Calculated properties

r2SCAN shifted to the HSE06 gap gives Cu₃(OH)₂F₄ [P2₁/c] a refractive index at long wavelengths of 1.65, an electronic permittivity of 2.73, a refractive index at 589 nm of 1.68, a birefringence at long wavelengths of 0.067, a birefringence at 589 nm of 0.075 and a Abbe number of 34.
r2SCAN shifted to the HSE06 gap gives IrPSe [Pca2₁] a refractive index at long wavelengths of 3.59, an electronic permittivity of 12.9, a refractive index at 589 nm of 3.99, a birefringence at long wavelengths of 0.073, a birefringence at 589 nm of 0.136 and an onset of direct absorption at 1 per μm of 2.85 eV.
r2SCAN shifted to the HSE06 gap gives Li₂USe₃ [Cmmm] a refractive index at long wavelengths of 2.30, an electronic permittivity of 5.29, a refractive index at 589 nm of 2.45, a birefringence at long wavelengths of 0.179, a birefringence at 589 nm of 0.257 and an onset of direct absorption at 1 per μm of 2.50 eV.
r2SCAN shifted to the HSE06 gap predicts that BaFeN₃ [Pmc2₁] has a refractive index at long wavelengths of 3.40, an electronic permittivity of 11.5, a refractive index at 589 nm of 2.93, a birefringence at long wavelengths of 1.010, a birefringence at 589 nm of 3.310 and an onset of direct absorption at 1 per μm of 1.17 eV.
r2SCAN shifted to the HSE06 gap predicts that Rb₂Be₂Si₂O₇ [Pnn2] has a refractive index at long wavelengths of 1.54, an electronic permittivity of 2.37, a refractive index at 589 nm of 1.55, a birefringence at long wavelengths of 0.001, a birefringence at 589 nm of 0.001 and a Abbe number of 77.
r2SCAN+rVV10 shifted to the HSE06 gap predicts that C₁₄H₁₃IN₂PdS [P1̄] has a refractive index at long wavelengths of 2.09, an electronic permittivity of 4.37, a refractive index at 589 nm of 2.41, a birefringence at long wavelengths of 0.736, a birefringence at 589 nm of 1.231 and an onset of direct absorption at 1 per μm of 2.31 eV.
r2SCAN+rVV10 shifted to the HSE06 gap predicts that C₆H₉ClCuN₂O₄ [P1̄] has a refractive index at long wavelengths of 1.74, an electronic permittivity of 3.03, a refractive index at 589 nm of 1.78, a birefringence at long wavelengths of 0.335, a birefringence at 589 nm of 0.369 and a Abbe number of 28.
r2SCAN+rVV10 shifted to the HSE06 gap predicts that C5H6Br2N2O2 [Pnma] has a refractive index at long wavelengths of 1.74, an electronic permittivity of 3.03, a refractive index at 589 nm of 1.77, a birefringence at long wavelengths of 0.306, a birefringence at 589 nm of 0.333 and a Abbe number of 36.
r2SCAN shifted to the HSE06 gap predicts that LiInS₂ [Pna2₁] has a refractive index at long wavelengths of 2.16, an electronic permittivity of 4.65, a refractive index at 589 nm of 2.26, a birefringence at long wavelengths of 0.013, a birefringence at 589 nm of 0.017 and a Abbe number of 16. Measurements on it find a refractive index of 2.2344 (single crystal, at 650 nm, greatest principal value, as-grown).
r2SCAN shifted to the HSE06 gap predicts that TlAg₂AuF₈ [P1̄] has a refractive index at long wavelengths of 1.89, an electronic permittivity of 3.57, a refractive index at 589 nm of 2.05, a birefringence at long wavelengths of 0.279, a birefringence at 589 nm of 0.428 and an onset of direct absorption at 1 per μm of 2.56 eV.
r2SCAN+rVV10 shifted to the HSE06 gap predicts that Bi₂SbS₄Cl [C2/m] has a refractive index at long wavelengths of 3.75, an electronic permittivity of 14.1, a refractive index at 589 nm of 4.02, a birefringence at long wavelengths of 0.279, a birefringence at 589 nm of 0.703 and an onset of direct absorption at 1 per μm of 1.15 eV.
r2SCAN+U+rVV10 shifted to the HSE06 gap predicts that CdMn5Cl12 [C2/m] has a refractive index at long wavelengths of 1.82, an electronic permittivity of 3.32, a refractive index at 589 nm of 1.85, a birefringence at long wavelengths of 0.047, a birefringence at 589 nm of 0.050 and a Abbe number of 40.
r2SCAN+rVV10 shifted to the HSE06 gap gives C14H12N6O6Zn [P21/c] a refractive index at long wavelengths of 1.87, an electronic permittivity of 3.49, a refractive index at 589 nm of 1.95, a birefringence at long wavelengths of 0.310, a birefringence at 589 nm of 0.358 and a Abbe number of 12.
r2SCAN shifted to the HSE06 gap gives KTl(CN)₄ [I4₁/a] a refractive index at long wavelengths of 1.58, an electronic permittivity of 2.49, a refractive index at 589 nm of 1.60, a birefringence at long wavelengths of 0.001, a birefringence at 589 nm of 0.001 and a Abbe number of 45.
r2SCAN+rVV10 shifted to the HSE06 gap gives SrSn₄Se₅ [Immm] a refractive index at long wavelengths of 4.64, an electronic permittivity of 21.5, a refractive index at 589 nm of 4.96, a birefringence at long wavelengths of 0.896, a birefringence at 589 nm of 0.615 and an onset of direct absorption at 1 per μm of 0.57 eV.
r2SCAN shifted to the HSE06 gap predicts that KCoHfSe₃ [P2₁/m] has a refractive index at long wavelengths of 2.75, an electronic permittivity of 7.57, a refractive index at 589 nm of 2.99, a birefringence at long wavelengths of 0.556, a birefringence at 589 nm of 0.643 and an onset of direct absorption at 1 per μm of 1.27 eV.
r2SCAN+rVV10 shifted to the HSE06 gap predicts that C₅H₇FO₄ [P2₁/c] has a refractive index at long wavelengths of 1.57, an electronic permittivity of 2.47, a refractive index at 589 nm of 1.59, a birefringence at long wavelengths of 0.108, a birefringence at 589 nm of 0.113 and a Abbe number of 63.
r2SCAN+rVV10 shifted to the HSE06 gap predicts that C₁₀H₆N₂O₄ [P1̄] has a refractive index at long wavelengths of 1.99, an electronic permittivity of 3.95, a refractive index at 589 nm of 2.15, a birefringence at long wavelengths of 0.771, a birefringence at 589 nm of 0.981 and a Abbe number of 6.0.
r2SCAN+rVV10 shifted to the HSE06 gap predicts that Cs₂NaInBi₂ [Ibam] has a refractive index at long wavelengths of 3.11, an electronic permittivity of 9.65, a refractive index at 589 nm of 3.62, a birefringence at long wavelengths of 0.304, a birefringence at 589 nm of 0.803 and an onset of direct absorption at 1 per μm of 1.01 eV.
r2SCAN+rVV10 shifted to the HSE06 gap gives Lu₂SnAt₂ [R3̄m] a refractive index at long wavelengths of 3.45, an electronic permittivity of 11.9, a refractive index at 589 nm of 2.39, a birefringence at long wavelengths of 0.738, a birefringence at 589 nm of 1.726 and an onset of direct absorption at 1 per μm of 1.07 eV.
r2SCAN shifted to the HSE06 gap gives CsBaPaO₄ [I4mm] a refractive index at long wavelengths of 1.89, an electronic permittivity of 3.56, a refractive index at 589 nm of 1.92, a birefringence at long wavelengths of 0.080, a birefringence at 589 nm of 0.084 and a Abbe number of 42.
r2SCAN+U shifted to the HSE06 gap predicts that NaBaCe₂(CO₃)₄F [P6₃/mmc] has a refractive index at long wavelengths of 1.66, an electronic permittivity of 2.77, a refractive index at 589 nm of 1.68, a birefringence at long wavelengths of 0.147, a birefringence at 589 nm of 0.152 and a Abbe number of 76.
r2SCAN shifted to the HSE06 gap predicts that MgCN2 [I-42d] has a refractive index at long wavelengths of 1.72, an electronic permittivity of 2.95, a refractive index at 589 nm of 1.75, a birefringence at long wavelengths of 0.420, a birefringence at 589 nm of 0.449 and a Abbe number of 38.
r2SCAN+U+rVV10 shifted to the HSE06 gap predicts that Cs₂InVBr₆ [Fm3̄m] has a refractive index at long wavelengths of 2.16, an electronic permittivity of 4.65, a refractive index at 589 nm of 2.51, an onset of direct absorption at 1 per μm of 2.39 eV, a calculated onset above band gap of 1.06 eV and an onset of direct absorption at 10 per μm of 2.51 eV.